Simulation summary

Mg₁₅PbB₁₄₄N₁₆ [No. 160] / r2SCAN / theoretical density: 2.80 g/cm³ / energy above the lowest-energy combination of other phases: 11 meV/atom / crystal binding energy relative to isolated atoms: 6.08 eV per atom
Zn₅O₂(AsO₄)₂ [No. 2], treated as non-magnetic / r²SCAN+U / theoretical density: 5.25 g/cm³
MgIn3 [Pm-3m] / r²SCAN+rVV10 / theoretical density: 6.41 g/cm³ / crystal binding energy relative to isolated atoms: 2.51 eV per atom / DOS(EF): 0.318 per eV per atom
Mg₃SbN [No. 221] / r²SCAN+rVV10 / theoretical density: 4.26 g/cm³ / energy above the lowest-energy combination of other phases: -57 meV/atom / crystal binding energy relative to isolated atoms: 3.39 eV per atom